Calculated properties

HSE06-D3(BJ) on r2SCAN+rVV10 geometries run on parallel two-layer stack with GaS (AbbA sites) below and PtS2 (CaB sites) above, sites lettered from the bottom, anions in capitals, strained to a common lattice (remark: not checked against measurements) finished: electrostatic potential step (vacuum above minus below) = -55.4 mV
rev-vdW-DF2 run on an antiparallel bilayer of SnSe2 in AbC AcB stacking, sites lettered from the bottom, anions in capitals (remark: not checked against measurements) finished: electrostatic potential step (vacuum above minus below) = 31.6 mV, interlayer shear mode of rigid layers = 18.7 cm-1, interlayer breathing mode of rigid layers = 27.2 cm-1, mean electrostatic potential at the upper layer's atoms minus the lower's = 36.3 mV
HSE06-D3(BJ) on r2SCAN+rVV10 geometries run on a bilayer of PtSSe (S-Pt-Se from the bottom) on H-MoTe2 in AbA CbA stacking, sites lettered from the bottom, anions in capitals, strained to a common lattice (remark: not checked against measurements) finished: electrostatic potential step (vacuum above minus below) = 472.3 mV
rev-vdW-DF2 run on bilayer of GaSe-type Ga2SSe (Se-Ga-Ga-S from the bottom) on H-MoTe2 in AbA BccB stacking, sites lettered from the bottom, anions in capitals, strained to a common lattice (remark: not checked against measurements) finished: electrostatic potential step (vacuum above minus below) = -244.6 mV, interlayer shear mode of rigid layers = 15.4 cm-1, interlayer breathing mode of rigid layers = 26.1 cm-1
HSE06-D3(BJ) on r2SCAN+rVV10 geometries run on single-layer MoSe2 capped with one H-WSTe layer (S-W-Te, Te outermost) in AbA-BaB stacking order, sites lettered from the bottom, anions in capitals, strained to a common lattice (remark: not checked against measurements) finished: electrostatic potential step (vacuum above minus below) = 1500.6 mV
HSE06-D3(BJ) on r2SCAN+rVV10 geometries run on a 4-layer stack of InSe in AbbA BaaB AccA CaaC stacking, sites lettered from the bottom, anions in capitals (remark: not checked against measurements) finished: electrostatic potential step (vacuum above minus below) = 0.6 mV, out-of-plane 2D polarization (positive upward) = 0.005 pC/m
optB86b-vdW run on bilayer of α-In2Se3-type Ga2Se3 (fourfold side down) midway between AbBcA BcCaB and AbBcA CaAbC stacking, sites lettered from the bottom, anions in capitals (remark: not checked against measurements; rough, as the gap is nearly or fully closed) finished: electrostatic potential step (vacuum above minus below) = -2013.8 mV
rev-vdW-DF2 run on a parallel bilayer of CdBr2 on InSe in AbbA BcA stacking, sites lettered from the bottom, anions in capitals, strained to a common lattice (remark: not checked against measurements) finished: electrostatic potential step (vacuum above minus below) = 58.9 mV, interlayer shear mode of rigid layers = 12.6 cm-1, interlayer breathing mode of rigid layers = 24.6 cm-1
HSE06-D3(BJ) on r2SCAN+rVV10 geometries run on a bilayer of WSSe (S-W-Se from the bottom) on MoSSe (Se-Mo-S from the bottom) midway between AbA BaB and AbA CbC stacking, sites lettered from the bottom, anions in capitals, strained to a common lattice (remark: not checked against measurements) finished: electrostatic potential step (vacuum above minus below) = -12.6 mV
HSE06-D3(BJ) on r2SCAN+rVV10 geometries run on 5L-WSe2 in the AbA/BaB/AcA/CbC/BcB stacking configuration, sites lettered from the bottom, anions in capitals (remark: not checked against measurements) finished: electrostatic potential step (vacuum above minus below) = -91.3 mV, out-of-plane 2D polarization (positive upward) = -0.808 pC/m
rev-vdW-DF2 run on an antiparallel bilayer of HfSe2 on ZrSe2 midway between AbC AcB and AbC BaC stacking, sites lettered from the bottom, anions in capitals, strained to a common lattice (remark: not checked against measurements) finished: electrostatic potential step (vacuum above minus below) = 39.9 mV
HSE06-D3(BJ) on r2SCAN+rVV10 geometries run on bilayer of H-WSTe (S-W-Te from the bottom) on WSe2 in AbA AbA stacking, sites lettered from the bottom, anions in capitals, strained to a common lattice (remark: not checked against measurements) finished: electrostatic potential step (vacuum above minus below) = 1484.9 mV